DFT results

Crystal  Symmetry  Case  Method  Remark  Result  experiment
GeBi2S2Te2  I-4m2  -  PET-MAD-S 1.6 (machine-learned potential)  -  average volume per atom 30 Å³/atom  -
tin(II) selenide  -  2D form  RPBE  -  electron affinity (EA) 3.2 eV  -
MgZn4CdO6  C2  -  DFT (PBE)  doubtful: it includes the strain energy of another functional's geometry  E_form -1.5 eV per atom  -
Ag2SiO3  P21/m  on the lattice of Ag2CO3  DFT (PBEsol)  -  lowest Γ-point phonon frequency excluding acoustic modes (imaginary reported as negative) 36.65 cm-1  -
Fe3CoB4  Pm  -0.75% biaxial strain in the (001) plane  DFT (PBE)  -  lattice parameter a 3.941 Å; cell parameter along the b axis 2.948 Å; lattice parameter c 5.416 Å; ρ_calc 7.118 g/cm³; average nearest-neighbor distance 1.952 Å; minimum first-shell distance around Co 2.095 Å  -
monoclinic scandium aluminum nitride (Sc6AlN7)  C2/m  -  SevenNet-0 (machine-learned potential)  -  average volume per atom 11 Å³/atom  -
tetragonal AlGa2PAs2  I-4m2  -  DFT (PBE)  -  calculated VBM–CBM gap 1.1 eV  -
GeBi2Te4  -  2D form, under an in-plane biaxial strain of +1%  hybrid DFT (HSE06)  -  calculated minimum direct band gap 0.896 eV  -
hexagonal tantalum ruthenium nitride (TaRuN2)  P-6  -  PET-OMat-S (machine-learned potential)  -  E_form -0.2 eV per atom  -
monoclinic dialuminum tritelluride  Cc  -  HSE06@PBE  -  calculated VBM–CBM gap 1.9 eV  Al2Te3 (phase not stated): band gap = 2.4 eV
tetragonal Zr3SiO8  P4/mmm  lattice parameters set to Zr3TiO8 values  DFT (r2SCAN)  -  hole effective mass (harmonic mean over directions) 1.063 m0  -
monoclinic Sn2SiGeS4Se4  C2  -  DFT (PBEsol)  -  hole effective mass (harmonic mean over directions) 0.662 m0  -
bismuth trisulfide  -  2D form  SCAN  -  CBM effective mass 0.25 m0  -
tetragonal indium gallium nitride (InGa2N3)  I-4m2  uniaxial [001] strain of +2%  DFT (PBE)  -  average volume per atom 13 Å³/atom  -
trigonal titanium vanadium chloride (TiVCl6)  P-31m  -  PBE+D3(BJ)  -  net magnetization 0.3 μB/atom  -
14H-carborundum  -  (0001)-plane biaxial strain: +1.6%  GFN1-xTB (tight binding)  -  CBM effective mass 0.65 m0  unstrained SiC (phase not stated): electron mass = 0.6 m_e (mean value)